crystal & case & theory & remark & mean optical permittivity \\
\hline
tetragonal (P42/nmc) HfO2 with V on 12.5% of the cation sites and N on 6.25% of the anion sites & stress-free, one quasi-random Hf28V4O60N4 cell & r²SCAN+rVV10 & not checked against measurements; the tetragonal cell is distorted, and is tetragonal only on average & 5.17 \\
Al,Gd-codoped polar orthorhombic (Pca2_1) HfO$_2$ with Al on 6.25% and Gd on 6.25% of the cation sites and compensating vacancies on 3.12% of the O sites & unstressed, disorder represented by a single Hf$_{28}$Al$_2$Gd$_2$O$_{62}$ quasirandom cell & GGA-PBEsol & not checked against measurements; the polar phase is strongly distorted & 4.97 \\